Calculated properties

Formula & Symmetry & Case & Theory & Remark & Result \\
\hline
gaseous RuF(NH2) & - & name: amidofluororuthenium & binary-encounter-Bethe (BEB) theory on G0W0 levels//ωB97X-D3(BJ) & not checked against measurements & electron-impact ionization rate coefficient (Maxwellian electrons, kT = 2 eV) 3.3e-16 m³/s; electron-impact ionization rate coefficient (Maxwellian electrons, kT = 3 eV) 2.4e-15 m³/s; electron-impact ionization rate coefficient (Maxwellian electrons, kT = 5 eV) 1.4e-14 m³/s; electron-impact ionization rate coefficient (Maxwellian electrons, kT = 10 eV) 7e-14 m³/s \\
non-crystalline In-Ga oxide of metal composition In:Ga = 1:1 & - & O atom (bonded to 3 In and 1 Ga; 3.72 Å from the defect) at an O vacancy (charge +2; the missing O was bonded to 3 In and 1 Ga; nearest metals In at 2.3 Å, Ga at 2.4 Å, In at 2.6 Å, In at 2.8 Å and In at 3.8 Å) & r2SCAN & such values missed their lab check; a learned potential made the glass & quadrupole coupling C_Q of ¹⁷O 4.13 MHz; field-gradient asymmetry η 0.67 \\
Mn at the Σ9 (114)[1-10] symmetric tilt grain boundary in fcc Rh & - & substituting for Rh, 0.82 solute atoms per nm² & r²SCAN + Landauer transport & this method missed its lab check on pure metals' clean boundaries; what a magnetic solute adds depends strongly on the functional; may not be converged & specific resistance added to the clean boundary's 0.042 fΩ m²; specific resistance 0.451 fΩ m²; mean electron reflection probability 51.7 %; Landauer conductance per area 1.146 ×10¹⁵ S/m² \\
BAs (boron arsenide) & F-43m & pure shear stress on the (001) plane in the [100] direction & PBEsol & the same calculation in r2SCAN missed its lab check & ideal shear strength (first peak of the true stress) 33.6 GPa \\
amorphous HfO2 bearing 6.7 OH groups per square nanometer & - & surface Hf atom (bonded to 6 O, and to F of the adsorbate; 3.1 Å below the adsorbate-free surface's top heavy atom) beside reacted CF2 (turned into CHF2 (with H from the slab, on Hf and O)), surface coverage 0.84 nm⁻² & PBEsol ΔSCF on r²SCAN+rVV10 geometries & its lab check passed, but had no case like this; one small patch, and a learned potential made the glass; other products may be lower; less sure for a transition metal in a compound & core-level Hf 4f7/2 binding-energy shift (relative to the substrate's own line) 0.58 eV \\
free-standing ZrO2 slab (parent phase: tetragonal P42/nmc, orientation: (101), cation layers: 6) & - & indexed on a 3.6 × 3.6 × 5.2 Å cell, with 2 H2O taken up on each face, doped with 2 N for O and 1 O vacancy per 45 Å² cell, dopants in the middle layers & one-shot HSE06 on r²SCAN+rVV10 orbitals and geometries & not checked against measurements; sensitive to the arrangement of H; the k-mesh can miss a band edge & ionisation energy (face with the higher vacuum level) 7.04 eV; ionisation energy (face with the lower vacuum level) 6.87 eV; electron affinity (face with the higher vacuum level) 1.89 eV; electron affinity (face with the lower vacuum level) 1.72 eV; computed band gap (counting any surface states) 5.15 eV \\
hydroxylated anatase TiO2(001), with 4.7 terminal OH per nm² & - & surface Ti atom (bonded to 5 O, and to O of the adsorbate; 1.6 Å below the adsorbate-free surface's top heavy atom; one of 2 alike) beside intact adsorbed Si(nPr)(OMe)3, coverage 0.78 per nm² & PBEsol ΔSCF on r²SCAN+rVV10 geometries & its lab check passed, but had no case like this; the real surface's full reconstruction is left out; less sure, as electrons probably drifted into a level that the hole pulls down; less sure for a transition metal in a compound & core-level Ti 2p3/2 binding-energy shift (relative to the substrate's own line) -0.08 eV \\
cation-terminated In0.5Ga0.5As(001) capped with Al2O3 & - & As atom (bonded to 1 Si at 2.52 Å, 1 Ga at 2.59 Å and 2 In at 2.63 to 2.67 Å; bonded to the added Si; 1.9 Å into the In0.5Ga0.5As from the interface) at a Ga dangling bond (backed by two As and one O) with Si in place of the Ga (charge +1; spin moment 1 μB; 0.5 Å into the In0.5Ga0.5As from the interface) in a stack & PBEsol ΔSCF on HSE06 geometries & atoms' shifts narrowly missed their lab check; one small model of the interface; the alloy is an ordered stand-in; the mean of any spin-split line; the defect has rebonded away from its first site & core-level As 3d binding-energy shift (relative to the mean line inside the In0.5Ga0.5As without the defect) 0.47 eV \\
Co (cobalt) & P6_3/mmc & (0001) cleavage with Bi replacing Co atoms at the fracture plane, bismuth sheet concentration 4.78/nm², equivalent to 1 in every 4 primitive planar cells, neutral supercell, split at an interlayer distance of 1.98 Å & PBEsol & - & traction (at a rigid opening of 2.2 Å) 3.86 GPa \\
Y-substituted wurtzite AlN (25% of all cation sites) with substitution limited to every second c-plane cation layer & - & unstressed, Al36Y12N48 simulation cell, polarization switching of 48 f.u. along the lowest unconstrained path identified & HSE06 on r²SCAN+rVV10 geometries & - & computed band gap (at the transition state) 3.73 eV \\
first activated complex in the rupture of the Si-Ge bond of the SiGe model cluster SiH2(GeH3)-GeH3 by H2O in aqueous medium & - & 4 further explicit waters, in pure water, direct path with no adduct; at this point: Si-O forms, Si-Ge breaks and H transfer & ωB97M-V/SMD//B3LYP-D4 & - & Si-Ge Wiberg bond order (bond to the leaving group) 0.09; intrinsic atomic orbital charge on the central Si 0.84 e; intrinsic atomic orbital charge on the leaving Ge -0.40 e; Si-O Wiberg bond order (forming bond) 0.67 \\
near-interface carbon interstitial in Al2O3/4H-SiC(0001) & - & amorphous Al2O3 on 4H-SiC(000-1) (C face), interface no. 2, 4.4 Å from the interface into the Al2O3, coordinated by 1 Al + 2 O at q = +2 and by 3 Al + 1 O at q = -2 & HISS & one site in one model; includes a wider rearrangement of the stack; the same calculation in HSE06 missed its lab check & transition level above valence band of 4H-SiC (+2/0) 1.83 eV; transition level above valence band of 4H-SiC (0/-1) 2.15 eV \\
Cd adatom on free-standing single-layer 1T-PtSe2 with a V_Pt monovacancy & - & relaxed adsorption geometry, approach from above, periodic sheet of 47 atoms & r²SCAN+rVV10 & - & highest filled level relative to the vacuum (on the atom's side) -5.17 eV; lowest empty level relative to the vacuum (on the atom's side) -4.42 eV \\
Zr on Pt's site in free-standing monolayer 1T-PtSe2 & - & - & dielectric-dependent range-separated hybrid r²SCAN & a charge is only barely stable & most stable charge with Fermi level in mid gap 0.00 e; highest stable charge 1 e; lowest stable charge -1 e \\
Ru2Si & Pnma & freestanding [100]-oriented nanowire, 0.61 nm in diameter,, Ru8Si4 per period, 12 atoms in total & r2SCAN & magnetic here, unlike the bulk, perhaps spuriously & mean change in bond length on relaxing from the ideal cut -2.6 %; largest distance between nuclei across the wire 5.8 Å \\
non-crystalline Ga-Zn oxide of metal composition Ga:Zn = 1:5 & - & O atom (of a hydroxyl; neighbours Ga at 1.91 Å (which has 4 O), Zn at 2.08 Å (4 O), Zn at 2.18 Å (5 O); H at 0.971 Å; 0.97 Å from the defect) at interstitial H (charge -1; as a hydroxyl; nearest metals Ga at 2.4 Å, Zn at 2.6 Å, Zn at 2.7 Å, Zn at 2.8 Å and Zn at 2.8 Å) & LAK ΔSCF on r²SCAN geometries & a learned potential made the glass; metals trap two of the electrons, and in HSE06 such forms are almost never as stable as charge +1; includes a lasting rearrangement of the glass; without the cell's charged background, about 0.2 eV higher per unit of positive charge & core-level O 1s binding-energy shift (relative to its element's mean in the defect-free film) 1.95 eV \\
Cd–Te bond cleavage in Cd(OH)(H2O)2-TeH (a cluster model of CdTe) by H3PO4 in aqueous solution & - & 3 extra explicit H2O, [etchant] = 1 M, incoming ligand coordinates to the metal first & ωB97M-V/C-PCM//B3LYP-D4 & this method missed its lab check; the change with temperature is unreliable; the metal has fewer neighbors than in many solids, so may react far more easily than its film; the metal may hold too few waters; ωB97M-V's barriers on metals are below measured ones & log10 of the Eyring rate per bond in s⁻¹ (80 °C, 1 mol/L of etchant) 5.7; log10 of the Eyring rate per bond in s⁻¹ (160 °C, 1 mol/L of etchant) 7.4 \\
V_O near the amorphous-Al2O3/ZnO(11-20) interface & - & interface 1, 2.3 Å into ZnO, 4×Zn coordination & HSE06 & one site in one model & net spin moment (charge state +1) 1 μB; shortest distance across the vacancy, Zn-Zn (charge state +1) 3.15 Å; largest Hirshfeld spin of one atom, on Zn (charge state +1) 0.21 μB \\
bare GaSb(110) surface & - & etch step (*Sb)2(*SbCl)GaCl → the surface without it + GaCl(g) (GaCl leaving; once the site has reacted with 1 Cl2), A = 1.58 nm² per surface cell & r²SCAN+rVV10 & not checked against measurements; it's only for a move to another site & reaction energy (to the adsorbed products, before desorption) 0.94 eV \\
reaction Rh(CH2CHCH2)(CO)2* → Rh(CO)2* + CH2CHCH2* on Si-terminated MnP-type RhSi(011) (axes b < a < c) precovered with 3.8 CH2CHCH2 per nm² & - & lateral cell area: 1.58 nm² & harmonic transition-state theory on rev-vdW-DF2 & this method missed its lab check on clean surfaces' barriers; the layer has a lower arrangement that the search missed; the saddle has no imaginary mode on a rigid slab; the surface itself rearranges; may be too fast, as any rise to the separated fragments isn't counted & log10 of the forward rate constant in s⁻¹ (200 °C) 9.9; log10 of the forward rate constant in s⁻¹ (300 °C) 10.8; log10 of the forward rate constant in s⁻¹ (400 °C) 11.3 \\
amorphous In-Ga-Zn-O (In:Ga:Zn = 1:4:1) & - & O atom (neighbours Ga at 1.82 Å (which has 4 O), Ga at 1.85 Å (4 O), Zn at 2.02 Å (5 O)), sample 6, generated by quenching, no defect introduced, smeared by 1 eV, energy axis anchored to the peak position measured for ZnO & r²SCAN with half a core hole & not checked against measurements; a learned potential made the glass & peak cross-section of the O K-edge absorption (1st of 2 peaks) 0.85 Mb; peak cross-section of the O K-edge absorption (2nd of 2 peaks) 1.16 Mb \\
InMe3 adsorbed on AlN(10-10), with one NH2 on each top Al and one H on each top N & - & coverage 1.08 per nm², intact & r²SCAN+rVV10 & - & shortest bond from adsorbate In to surface N 2.38 Å; largest change in In-C bond length on adsorption 0.028 Å \\
W (tungsten) & Im-3m & random substitution of tungsten by niobium, defect-to-lattice-site ratio 12.0:100 & LDA on PBEsol geometries & - & density of states at the Fermi level 0.39 states/(eV atom) \\
O vacancy with 2 of its neighboring O swapped for 2 N, near the a-SiO2/a-InGaZnO4 interface & - & 3.3 Å from interface 1 on the amorphous InGaZnO4 side & HSE06 & one site in one model & net spin moment (charge state +2) 0.00 μB \\
reaction Ru(cymene)(chd)* → Ru(cyclo[CH2CHCHCHCHCH])(cymene)* + H* on Ru(10-15) precovered with 0.6 cymene per nm² & - & 1.69 nm² cell, chd: 1,3-cyclohexadiene, cymene: p-cymene & rev-vdW-DF2 & this method missed its lab check on clean surfaces' barriers; the barrier may be far too high, as the path may not begin at the reactant's lowest pose; the layer rearranges into a higher form than its reference, and a lower one may exist; the search may have missed a lower arrangement of the layer & energy of the transition state relative to the gas-phase reactant -4.60 eV; energy of the transition state less that on the clean surface, both relative to the gas 0.98 eV \\
α-cristobalite SiO2(101) with 4.9 single silanols per nm² & - & band of the C-H stretch of CH bonded to two C and Ru (4 modes per cell) at the reacting site before the step O-Ru(EtCp)* + N2H4 → O-Ru(NHNH2)* + EtCpH (earlier: Ru(EtCp)(dmpd) binds at O-H and loses dmpd as Hdmpd; dmpd = 2,4-dimethylpentadienyl), 1.6 nm² cell & rev-vdW-DF2 & such values missed their lab check in r2SCAN+rVV10 & harmonic wavenumber (intensity-weighted mean) 3123 cm-1 \\
CuAu-I ordered In0.5Ga0.5As & P-4m2 & He_{i} diffusion, an ordered alloy, path: the lowest for long-range travel within one plane, charge 0 & PBEsol & not checked against measurements & migration barrier 0.43 eV \\
zinc-blende gallium arsenide & F-43m & hafnium incorporated on the gallium sublattice, uncharged, spin magnetic moment 1 μB & HSE06 & from a small supercell, whose images affect the defect strongly; the force constants are rough & stretching force constant between Hf and As (the 4 nearest As) 8.7 eV/Å² \\
sapphire (aluminum oxide) & - & platinum at an interstitial site, net magnetization 0 μB (q = +2), 1 μB (q = +1) & HISS & this method missed its lab check & transition level above valence band (+2/+1) 4.52 eV; transition level below conduction band (+2/+1) 4.93 eV \\
zinc-blende indium phosphide & F-43m & phosphorus-on-indium antisite next to beryllium incorporated on the indium sublattice, in the q = -1 charge state & r2SCAN & - & Bader charge of P (one atom 3.9 Å from the defect's centre) -1.04 e; Bader charge of P (one atom 4.7 Å from the defect's centre) -0.74 e; Bader charge of In (mean over 2 atoms 5.3 Å from the defect's centre) 0.81 e; Bader charge of In (mean over 2 atoms 5.7 Å from the defect's centre) 0.81 e; Bader charge of In (one atom 5.9 Å from the defect's centre) 0.81 e; Bader charge of In (one atom 6.6 Å from the defect's centre) 0.79 e \\
Ti2AlN & P63/mmc & MAX-phase structure, in tension along [2-1-10], other stresses relaxed & RPBE & - & true tensile stress (at 1% tensile strain) 2.60 GPa; true tensile stress (at 2.5% tensile strain) 6.16 GPa; true tensile stress (at 5% tensile strain) 11.1 GPa; true tensile stress (at 7.5% tensile strain) 15.1 GPa; true tensile stress (at 10% tensile strain) 18.5 GPa; true tensile stress (at 12.5% tensile strain) 21.6 GPa \\
alpha-gallium nitride & - & gallium vacancy next to silicon incorporated on the gallium sublattice, net magnetization 2 μB (q = 0), 1 μB (q = -1) & HISS & the spin is unsure; such values missed their lab check & vertical emission energy if radiative (electron capture at charge 0) 1.39 eV; vertical photoionization energy (electron release from charge -1) 2.84 eV; vertical emission energy if radiative (hole capture at charge -1) 1.22 eV; vertical photoionization energy (hole release from charge 0) 2.67 eV \\